Simulation summary

Compound & Space group & Case & Theory & Remark & Result \\
\hline
Sn4SO7 & R3 & +4.5% shear strain between [0001] and [1-100] & rMGGAC & doubtful: the run may have ended in a false, metastable or unconverged electronic or spin state & calculated E$_g$^dir 1.117 eV \\
Ga$_2$Se$_2$Te & I4$_1$md & +1.5% (001) biaxial strain, out-of-plane dimension fixed & DFT-LDA & - & electron effective mass 0.35 mₑ \\
Al$_2$Ni$_9$Si & P4/mmm & at 6 gigapascals & DFT (PBEsol) & - & mean density of states in a window of roughly ±0.4 eV centred on E$_F$ 0.941 states/eV per atom \\
La$_4$GeSi$_3$ & Pmm2 & ε$_{biax}$ = -0.75% in the (001) plane & PET-MAD-S 1.6 (machine-learned potential) & - & strain energy 1.148 meV atom⁻¹; mean in-plane stress σ$_∥$ (positive = tensile) -0.955 GPa \\
Ru$_2$Mo & C2/m & +3% strain applied along the [100] axis & PET-OMat-S (machine-learned potential) & - & strain energy 12.01 meV atom⁻¹; uniaxial tensile stress (negative in compression) 8.640 GPa \\
Co3NiAl2 & Cm & +1.6% biaxial strain in the (100) plane, other dimensions held & DFT (r2SCAN) & - & magnetic moment 0.9 Bohr magnetons per atom \\
Sc$_2$H$_2$IBr$_3$ & P3m1 & - & BEEF-vdW & - & hole effective mass (harmonic mean over directions) 1.085 mₑ \\
CoFeCaC$_2$ & I-4m2 & - & DFT-LDA & - & enthalpy of formation -0.3 eV atom⁻¹ \\
Co$_2$Al$_3$Ru & P3m1 & - & PET-OMat-S (machine-learned potential) & without LO-TO splitting & top zone-centre optical mode 355 cm-1 \\
Rb$_2$GeSb$_2$ & Ibam & same cell size and shape as Rb$_2$SnSb$_2$ & DD-RSH-CAM & - & calculated E$_g$^dir 1.372 eV \\
PdCo$_3$Mn & Imm2 & - & DFT (PBEsol) & doubtful & length of lattice vector a 2.527 Å; unit-cell parameter b 3.465 Å; c-axis length 12.82 Å; theoretical density 10.00 g/cm^3; mean NN distance 2.409 Å; shortest Mn nearest-neighbour distance 2.381 Å \\
Pd$_6$SiC$_2$ & P-6 & - & DFT (PBEsol) & - & atomic volume 12 Å^3/atom \\